DFT results

| Compound | System | Method | Reacting H-O bond length in reactant 1 [Å] | Mayer bond index for the H-O bond that reacts in the first reactant | Length of the reacting Si–O bond in the second reactant [Å] | Mayer's bond order for the reacting silicon-oxygen bond in the second-listed reactant | Hirshfeld atomic charge of Si at the reaction center in reactant 2 [e] |
|---|---|---|---|---|---|---|---|
| gas-phase reaction CH3C(O)OH + cyclo[OSiH2OSiH2] → CH3C(O)OSiH2OSiH2OH | second reactant: a molecular model of a siloxane ring of two Si; surface modeled: silica | ωB97X-D3(BJ) | 0.97 | 0.95 | 1.68 | 1.06 | 0.5 |